Computed values

Crystal	Symmetry	Case	lab value	Method	Remark	Formation enthalpy [eV/atom]
Ni1 Si1	#65	-	Ni1 Si1 (Pnma): formation enthalpy = -20.6 kcal/mol (298 K)	DFT-PBE	doubtful: it includes the strain energy of another functional's geometry	-0.3
O4 Pb2 Si1	#139	-	O4 Pb2 Si1 (phase not stated): formation enthalpy = -312.7 kcal/mol (298 K)	SevenNet-l3i5 (machine-learned potential)	-	-1.6
Pb2 S1 Se1	#115	-	-	DFT (LDA)	-	-0.2
La1 Lu1 Nb2 O8	#82	-	-	SevenNet-l3i5+D3(BJ) (machine-learned potential)	-	-3.1
Pd1 S2	#61	-	formation enthalpy = -81.2 kJ/mol (298 K)	SCAN	doubtful: it includes the strain energy of another functional's geometry	-0.4
Mg1 Sn1 V3	#166	-	-	DFT-PBE	-	0.1
C5 Si4 Sn1	#119	-	-	DFT-PBEsol	-	0.0
Mg1 Pb1 S2	#160	-	-	MACE-MPA-0 (machine-learned potential)	-	-0.9
Ag3 Ge2 In2	#12	-	-	DFT (LDA)	doubtful: it relaxed to a cell whose proportions differ from the given one's by over 8%	0.1
Al4 Mn1 Ni1 Rh2	#65	-	-	SevenNet-l3i5 (machine-learned potential)	-	-0.8
HfWCSn	R3m	-	-	MACE-MPA-0 (machine-learned potential)	-	-0.3
La2YSc3O9	P-3m1	-	-	DFT-PBE	-	-3.3
Cl2 Li1 Na1	#123	-	-	PET-MAD-S 1.6 (machine-learned potential)	-	-2.1
cubic perovskite PbTiO3	-	-	PbTiO3 (P4mm): formation enthalpy = -1195 kJ/mol (298 K)	DFT-r2SCAN	-	-2.5
Ge1 In2 Li1	#216	-	-	DFT-r2SCAN	-	0.0
Cr1 O4 Ta1	#31	ferromagnetic	-	vdW-DF-C09	doubtful: it includes the strain energy of another functional's geometry	-2.5
Hf2Si3Ge5	I-4m2	-	-	PET-MAD-S 1.6 (machine-learned potential)	-	0.3
As2TaNbO8	Pm	-	-	SevenNet-0 (machine-learned potential)	-	-1.9
Cr2 N2 Nb1 W1	#99	-	-	DFT-PBE	-	-0.5
Sr2ScNbO6	P4/mmm	-	-	DFT-PBE	-	-3.1
Y6AlGaC2	Fm-3m	-	-	DFT-PBEsol	-	-0.5
Au3 Cu3 Ge2 Li4	#8	-	-	PET-MAD-S 1.6 (machine-learned potential)	-	-0.2
Cu5 Ir1 Mo1 W1	#38	-	-	WC	doubtful: it includes the strain energy of another functional's geometry	0.2
S2 Se1 Sn3	#164	-	-	DFT (LDA)	-	-0.6